Simulation summary

KBaPS4 in Pnma by r2SCAN+rVV10 => energy above hull 0.0 meV/atom, cohesive energy 4.12 eV/atom, density 2.91 g/cm³